Q: What does r2SCAN+rVV10 give for vanadium on Mo's site in free-standing monolayer MoS2 (2H) under 2% biaxial compression (remark: a lower bound, as the guest's own compounds aren't counted; not checked against measurements)?
A: The formation energy when neutral (Mo-rich, with V from bcc V) is 0.25 eV and the formation energy when neutral (S-rich, with V from bcc V) is -2.48 eV.

Task: estimate the HSE06 result for W-site Mn in free-standing 2H-WS2 single layer (remark: a hybrid suits the metal reservoir poorly; a lower bound, as the guest's own compounds aren't counted; not checked against measurements).
Answer: formation energy when neutral (W-rich, with Mn from α-Mn) 2.80 eV and formation energy when neutral (S-rich, with Mn from α-Mn) 0.05 eV

Q: What does r2SCAN+rVV10 give for W-site Zn in free-standing 2H-WSe2 single layer (remark: not checked against measurements)?
A: The formation energy when neutral (from hcp Zn and bcc W) is 4.04 eV.